Simulation summary

Ga2Al4N3P3 in Cm, No. 8, neutral Al-site vacancy (site 4 of 4), 48-atom cell by r2SCAN+D4 (remark: doubtful) -> cell spin magnetic moment 0.333 μ_B, largest atomic spin magnetic moment 0.034 μ_B
CsNiF3 in R3m, neutral Cs vacancy (site 1 of 2), 30-atom cell by r2SCAN+rVV10 (remark: doubtful: the moment doesn't fit the electron count, so bands are partly filled on this k-mesh) -> cell spin magnetic moment 4.722 μ_B, largest atomic spin magnetic moment 1.892 μ_B
La2AgAl7 in P4mm, No. 99, neutral La-site vacancy (next to 16 Al), 40-atom cell by DFT (PBEsol) -> DOS within ~0.4 eV of EF 0.345 states/eV per atom
Rb2KTlBr4 in P2/m, No. 10, neutral antisite Tl on the K sublattice, 32-atom cell by DFT (r2SCAN) -> average outward displacement of the defect's nearest neighbors 0.032 Å, max. displacement of host atoms 0.035 Å
Li2CaY3S6 in C2/m, No. 12 by DFT (PBEsol) -> longitudinal acoustic velocity (polycrystalline average) 5.732 km s⁻¹, S-wave velocity of the polycrystalline material 3.386 km s⁻¹, Debye characteristic temperature from elastic data 409.8 K
ScPtIn2 in Cmcm, No. 63, Ga-on-In substitution, 1 in 16 by DFT (PBEsol) -> DOS within ~0.4 eV of EF 0.431 states/eV per atom
Ti2Ta2AlC3 in P3m1, No. 156, O-on-C substitution (site 4 of 6), 16.7% O by DFT (PBEsol) -> DOS within ~0.4 eV of EF 0.349 states/eV per atom
MgSc3Au2 in Pmc21, No. 26, Sn-on-Mg substitution, 1 in 4 by hybrid DFT (HSE06) (remark: doubtful: it includes the strain energy of another functional's geometry) -> energy of substitution -0.33 eV
Mg3YCu3, (0001)-oriented slab, about 9 Å thick (on the ordered crystal's own axes), with Zn for the outermost Mg by HSE12s -> calculated band-gap energy 0.00 eV
In2Al2AsSb3 in Pm, neutral In vacancy (next to 4 Sb), 32-atom cell by r2SCAN+rVV10 -> cell spin magnetic moment 1 μ_B, largest atomic spin magnetic moment 0.188 μ_B
LiFeN (100) surface in Pmn21, No. 31, 4.3 Å film by DFT (LDA) (remark: doubtful: the gap is so narrow that the bands may be crossed or inverted) -> calculated band-gap energy 0.02 eV
ZrTiSe4 in C2/m, No. 12, neutral Se-site vacancy (next to 2 Ti and 1 Zr), 36-atom cell, from the pure elements by HSE06+D3(BJ) (remark: doubtful: it includes the strain energy of another functional's geometry) -> formation enthalpy 2.83 eV